DFT results

r²SCAN gives orthorhombic NpPu$_{2}$N$_{3}$ (space group Immm, no. 71) a plasma frequency of 1.07 eV, a rms Fermi velocity of 0.94 ×10⁵ m/s, a resistivity times mean free path of 43.1 ×10⁻¹⁶ Ω m², a lowest plasma frequency of 0.52 eV, a highest plasma frequency of 1.39 eV and a resistivity times mean free path along best axis of 23.1 ×10⁻¹⁶ Ω m².
r²SCAN predicts that HfTi2InB (space group P4/mmm) has a plasma frequency of 1.34 eV, a rms Fermi velocity of 2.32 ×10⁵ m/s, a resistivity times mean free path of 68.6 ×10⁻¹⁶ Ω m², a lowest plasma frequency of 1.32 eV, a highest plasma frequency of 1.34 eV and a resistivity times mean free path along best axis of 67.4 ×10⁻¹⁶ Ω m².
r²SCAN predicts that La8CoNiRh2 (space group Cmmm) has a plasma frequency of 2.62 eV, a rms Fermi velocity of 3.24 ×10⁵ m/s, a resistivity times mean free path of 24.7 ×10⁻¹⁶ Ω m², a lowest plasma frequency of 2.29 eV, a highest plasma frequency of 2.96 eV and a resistivity times mean free path along best axis of 20.4 ×10⁻¹⁶ Ω m².
r²SCAN gives Sr2CrPt4Ga3 (space group P-4m2) a plasma frequency of 2.57 eV, a rms Fermi velocity of 3.17 ×10⁵ m/s, a resistivity times mean free path of 26.2 ×10⁻¹⁶ Ω m², a lowest plasma frequency of 2.47 eV, a highest plasma frequency of 2.62 eV and a resistivity times mean free path along best axis of 23.7 ×10⁻¹⁶ Ω m².
r²SCAN predicts that cubic Bi$_{3}$Ru$_{3}$O$_{11}$ (space group Pn$\bar{3}$, no. 201) has a plasma frequency of 0.79 eV, a rms Fermi velocity of 1.14 ×10⁵ m/s, a resistivity times mean free path of 102 ×10⁻¹⁶ Ω m² and a spin polarisation of current of 36 %.
r²SCAN+rVV10 predicts that tetragonal SrSnSb$_{2}$ (space group I4/mcm, no. 140) has a plasma frequency of 1.76 eV, a rms Fermi velocity of 5.15 ×10⁵ m/s, a resistivity times mean free path of 87.8 ×10⁻¹⁶ Ω m², a lowest plasma frequency of 1.74 eV, a highest plasma frequency of 1.76 eV and a resistivity times mean free path along best axis of 82.7 ×10⁻¹⁶ Ω m².
r²SCAN gives cubic CaAu$_{2}$Sb (space group Fm$\bar{3}$m, no. 225) a plasma frequency of 6.52 eV, a rms Fermi velocity of 8.70 ×10⁵ m/s and a resistivity times mean free path of 11.0 ×10⁻¹⁶ Ω m².
r²SCAN predicts that tetragonal Li$_{2}$RuO$_{4}$ (space group P4$_{1}$22, no. 91) has a plasma frequency of 0.63 eV, a rms Fermi velocity of 0.96 ×10⁵ m/s, a resistivity times mean free path of 134 ×10⁻¹⁶ Ω m², a lowest plasma frequency of 0.50 eV, a highest plasma frequency of 0.82 eV and a resistivity times mean free path along best axis of 85.7 ×10⁻¹⁶ Ω m².
r²SCAN predicts that Fe2Ni5Rh4 (space group C2/m) has a plasma frequency of 4.00 eV, a rms Fermi velocity of 3.03 ×10⁵ m/s, a resistivity times mean free path of 12.3 ×10⁻¹⁶ Ω m², a lowest plasma frequency of 3.74 eV, a highest plasma frequency of 4.15 eV and a resistivity times mean free path along best axis of 10.6 ×10⁻¹⁶ Ω m².
r²SCAN predicts that orthorhombic V$_{2}$WCr$_{2}$ (space group Cmcm, no. 63) has a plasma frequency of 5.75 eV, a rms Fermi velocity of 4.74 ×10⁵ m/s, a resistivity times mean free path of 7.89 ×10⁻¹⁶ Ω m², a lowest plasma frequency of 4.63 eV, a highest plasma frequency of 6.40 eV and a resistivity times mean free path along best axis of 6.44 ×10⁻¹⁶ Ω m².
r²SCAN gives BaPt6Al12 (space group R-3m) a plasma frequency of 1.93 eV, a rms Fermi velocity of 3.82 ×10⁵ m/s, a resistivity times mean free path of 56.1 ×10⁻¹⁶ Ω m², a lowest plasma frequency of 1.57 eV, a highest plasma frequency of 2.49 eV and a resistivity times mean free path along best axis of 35.3 ×10⁻¹⁶ Ω m².
r²SCAN gives hexagonal V$_{2}$Rh$_{3}$Ir$_{3}$ (space group P$\bar{6}$m2, no. 187) a plasma frequency of 4.80 eV, a rms Fermi velocity of 5.23 ×10⁵ m/s, a resistivity times mean free path of 11.6 ×10⁻¹⁶ Ω m², a lowest plasma frequency of 4.53 eV, a highest plasma frequency of 5.32 eV and a resistivity times mean free path along best axis of 9.45 ×10⁻¹⁶ Ω m².
r²SCAN gives Zn4Ga9Al11 (space group Cmmm) a plasma frequency of 7.78 eV, a rms Fermi velocity of 10.6 ×10⁵ m/s, a resistivity times mean free path of 9.21 ×10⁻¹⁶ Ω m², a lowest plasma frequency of 7.04 eV, a highest plasma frequency of 8.81 eV and a resistivity times mean free path along best axis of 7.43 ×10⁻¹⁶ Ω m².
r²SCAN+rVV10 predicts that CaAsI (space group P21/m) has a plasma frequency of 1.00 eV, a rms Fermi velocity of 4.05 ×10⁵ m/s, a resistivity times mean free path of 351 ×10⁻¹⁶ Ω m², a lowest plasma frequency of 0.07 eV, a highest plasma frequency of 1.55 eV and a resistivity times mean free path along best axis of 167 ×10⁻¹⁶ Ω m².
r²SCAN gives DyNi12B6 (space group R-3m) a plasma frequency of 3.33 eV, a rms Fermi velocity of 3.02 ×10⁵ m/s, a resistivity times mean free path of 13.9 ×10⁻¹⁶ Ω m², a lowest plasma frequency of 3.21 eV, a highest plasma frequency of 3.58 eV and a resistivity times mean free path along best axis of 12.3 ×10⁻¹⁶ Ω m².
r²SCAN gives ScZrPt6 (space group P4/mmm) a plasma frequency of 3.59 eV, a rms Fermi velocity of 4.36 ×10⁵ m/s, a resistivity times mean free path of 18.8 ×10⁻¹⁶ Ω m², a lowest plasma frequency of 3.45 eV, a highest plasma frequency of 3.66 eV and a resistivity times mean free path along best axis of 18.3 ×10⁻¹⁶ Ω m².
r²SCAN gives monoclinic La$_{2}$Cu$_{2}$Al (space group C2/c, no. 15) a plasma frequency of 2.71 eV, a rms Fermi velocity of 3.10 ×10⁵ m/s, a resistivity times mean free path of 22.2 ×10⁻¹⁶ Ω m², a lowest plasma frequency of 2.44 eV, a highest plasma frequency of 3.16 eV and a resistivity times mean free path along best axis of 16.9 ×10⁻¹⁶ Ω m².
r²SCAN predicts that orthorhombic Nb$_{3}$ZnN (space group Cmcm, no. 63) has a plasma frequency of 3.28 eV, a rms Fermi velocity of 3.66 ×10⁵ m/s, a resistivity times mean free path of 17.8 ×10⁻¹⁶ Ω m², a lowest plasma frequency of 2.86 eV, a highest plasma frequency of 3.53 eV and a resistivity times mean free path along best axis of 15.0 ×10⁻¹⁶ Ω m².
r²SCAN gives orthorhombic BaZn$_{2}$F$_{7}$ (space group Cmmm, no. 65) a plasma frequency of 1.60 eV, a rms Fermi velocity of 1.86 ×10⁵ m/s, a resistivity times mean free path of 38.8 ×10⁻¹⁶ Ω m², a lowest plasma frequency of 0.49 eV, a highest plasma frequency of 1.95 eV and a resistivity times mean free path along best axis of 24.5 ×10⁻¹⁶ Ω m².
r²SCAN gives tetragonal Pd$_{2}$AgAl (space group P4/mmm, no. 123) a plasma frequency of 6.94 eV, a rms Fermi velocity of 9.92 ×10⁵ m/s, a resistivity times mean free path of 10.9 ×10⁻¹⁶ Ω m², a lowest plasma frequency of 6.37 eV, a highest plasma frequency of 7.95 eV and a resistivity times mean free path along best axis of 9.03 ×10⁻¹⁶ Ω m².
r²SCAN gives cubic MgIrPtZn (space group F$\bar{4}$3m, no. 216) a plasma frequency of 6.73 eV, a rms Fermi velocity of 9.54 ×10⁵ m/s and a resistivity times mean free path of 10.6 ×10⁻¹⁶ Ω m².
r²SCAN predicts that orthorhombic NiRhZnIn (space group Pmmm, no. 47) has a plasma frequency of 4.66 eV, a rms Fermi velocity of 7.07 ×10⁵ m/s, a resistivity times mean free path of 16.9 ×10⁻¹⁶ Ω m², a lowest plasma frequency of 4.02 eV, a highest plasma frequency of 5.67 eV and a resistivity times mean free path along best axis of 11.3 ×10⁻¹⁶ Ω m².
r²SCAN predicts that triclinic MgGaSn (space group P$\bar{1}$, no. 2) has a plasma frequency of 5.97 eV, a rms Fermi velocity of 9.98 ×10⁵ m/s, a resistivity times mean free path of 14.8 ×10⁻¹⁶ Ω m², a lowest plasma frequency of 4.86 eV, a highest plasma frequency of 7.21 eV and a resistivity times mean free path along best axis of 11.0 ×10⁻¹⁶ Ω m².
r²SCAN gives monoclinic VCr$_{2}$Pd$_{8}$ (space group C2/m, no. 12) a plasma frequency of 2.52 eV, a rms Fermi velocity of 2.06 ×10⁵ m/s, a resistivity times mean free path of 17.9 ×10⁻¹⁶ Ω m², a lowest plasma frequency of 2.25 eV, a highest plasma frequency of 2.73 eV and a resistivity times mean free path along best axis of 15.6 ×10⁻¹⁶ Ω m².
r²SCAN gives tetragonal Ta$_{14}$Pt (space group P4$_{2}$/mnm, no. 136) a plasma frequency of 1.83 eV, a rms Fermi velocity of 1.94 ×10⁵ m/s, a resistivity times mean free path of 31.5 ×10⁻¹⁶ Ω m², a lowest plasma frequency of 1.63 eV, a highest plasma frequency of 1.92 eV and a resistivity times mean free path along best axis of 29.6 ×10⁻¹⁶ Ω m².
r²SCAN predicts that tetragonal MoPt$_{12}$Ga$_{3}$ (space group P4/mmm, no. 123) has a plasma frequency of 2.89 eV, a rms Fermi velocity of 2.95 ×10⁵ m/s, a resistivity times mean free path of 19.0 ×10⁻¹⁶ Ω m², a lowest plasma frequency of 2.11 eV, a highest plasma frequency of 3.21 eV and a resistivity times mean free path along best axis of 15.8 ×10⁻¹⁶ Ω m².
r²SCAN gives monoclinic CaAu$_{3}$Sb (space group P2$_{1}$/c, no. 14) a plasma frequency of 3.34 eV, a rms Fermi velocity of 5.33 ×10⁵ m/s, a resistivity times mean free path of 25.3 ×10⁻¹⁶ Ω m², a lowest plasma frequency of 2.72 eV, a highest plasma frequency of 3.94 eV and a resistivity times mean free path along best axis of 19.1 ×10⁻¹⁶ Ω m².
r²SCAN gives orthorhombic MgRhSi$_{3}$ (space group Imm2, no. 44) a plasma frequency of 4.21 eV, a rms Fermi velocity of 6.75 ×10⁵ m/s, a resistivity times mean free path of 19.6 ×10⁻¹⁶ Ω m², a lowest plasma frequency of 3.82 eV, a highest plasma frequency of 4.83 eV and a resistivity times mean free path along best axis of 14.8 ×10⁻¹⁶ Ω m².
r²SCAN gives orthorhombic Lu$_{2}$ReB$_{6}$ (space group Pbam, no. 55) a plasma frequency of 2.42 eV, a rms Fermi velocity of 3.49 ×10⁵ m/s, a resistivity times mean free path of 33.2 ×10⁻¹⁶ Ω m², a lowest plasma frequency of 1.44 eV, a highest plasma frequency of 3.51 eV and a resistivity times mean free path along best axis of 16.1 ×10⁻¹⁶ Ω m².
r²SCAN predicts that La2Pt7Ga12 (space group P-6) has a plasma frequency of 3.50 eV, a rms Fermi velocity of 5.94 ×10⁵ m/s, a resistivity times mean free path of 25.5 ×10⁻¹⁶ Ω m², a lowest plasma frequency of 2.02 eV, a highest plasma frequency of 5.35 eV and a resistivity times mean free path along best axis of 11.8 ×10⁻¹⁶ Ω m².
r²SCAN gives Ra2PtCmO6 (space group Fm-3m) a plasma frequency of 1.35 eV, a rms Fermi velocity of 0.96 ×10⁵ m/s, a resistivity times mean free path of 30.0 ×10⁻¹⁶ Ω m² and a spin polarisation of current of 100 %.
r²SCAN+rVV10 predicts that SrLa2As2 (space group P4/mbm) has a plasma frequency of 1.38 eV, a rms Fermi velocity of 2.45 ×10⁵ m/s, a resistivity times mean free path of 68.3 ×10⁻¹⁶ Ω m², a lowest plasma frequency of 1.24 eV, a highest plasma frequency of 1.62 eV and a resistivity times mean free path along best axis of 50.9 ×10⁻¹⁶ Ω m².